First-principles data

formula & symmetry & case & method & remark & calculated band gap E_g [eV] & experiment \\
\hline
CdHgZn4S6 & P3m1 & - & B1WC & - & 1.72 & - \\
Ni3AgCuGa3 & Pmm2 & -1.5% equibiaxial strain in (100) & r²SCAN & - & 0.00 & - \\
V5S4Se6 & P3m1 & -3.6% strain along [1-100], no Poisson relaxation & r2SCAN+D3(BJ) & - & 0.00 & - \\
Zr2Hf2PtSe10 & P3m1 & +0.75% [11-20] uniaxial strain & HSE & - & 0.65 & - \\
orthorhombic copper zinc germanium sulfide & - & -0.8% [010] uniaxial strain & r2SCAN+rVV10 & - & 0.90 & unstrained Cu2ZnGeS4 (wurtz-stannite, Pmn21): band gap 2.07 eV (indirect, E parallel to a, extrapolated to 0 K, polarised optical absorption) \\
Sr4SeTe3 & Cmmm & +2.4% [100] uniaxial strain & DSH & - & 2.88 & - \\
Sc3InTe6 & R3m & - & r2SCAN+D3(BJ) & - & 0.41 & - \\
ScB3N4 & Amm2 & Imm2 order & B3PW91 & doubtful: a label or description may not fit the structure that was computed & 2.07 & - \\
Hf3SSeTe4 & P3m1 & - & r²SCAN & - & 0.00 & - \\
NbAu4 & I4/mmm & - & HSE & - & 0.00 & - \\
Zr2NiPd & Pmc2_1 & - & optB88-vdW & - & 0.00 & - \\
alpha-arsenic & - & +1% [1-100] uniaxial strain & vdW-DF3-opt2 & - & 0.00 & unstrained As (amorphous): band gap 1.18 eV (300 K) \\